hydroxylated monoclinic HfO2(-111), with 2.3 terminal OH and 2.3 bridging OH per nm², surface Hf atom (bonded to 6 O, and to O of the adsorbate; 1.8 Å below the adsorbate-free surface's top heavy atom; one of 2 alike) beside reacted acetic acid (split into C2H3O2 (on Hf) and H (on O)), coverage 0.76 per nm² by r2SCAN on r2SCAN+rVV10 geometries (remark: other products may be lower) => initial-state Bader charge of Hf (no core hole) 2.67 e, Hf Bader charge (core-hole state, incl. hole charge) 2.82 e
α-Al₂O₃ (0001) (hydroxylated, bridging OH: 15.3 nm⁻²), O atom (in C12H27HfO3; bonded to C and Hf; accepting an H bond from O; O-C 1.41 Å, O-Hf 2.01 Å) of the adsorbed product of the step O-H* + Hf(OtBu)4 → O-Hf(OtBu)3* + tBuOH, 0.73 nm⁻² coverage by r2SCAN ΔSCF on r2SCAN+rVV10 geometries (remark: not checked against measurements; the product may have lower forms) => core-level O 1s binding-energy shift (relative to O bonded to C and Hf in gaseous Hf(OtBu)4) -1.88 eV, initial-state part of the O 1s shift (relative to O bonded to C and Hf in gaseous Hf(OtBu)4) -1.15 eV, final-state (screening) part of the O 1s shift (relative to O bonded to C and Hf in gaseous Hf(OtBu)4) -0.73 eV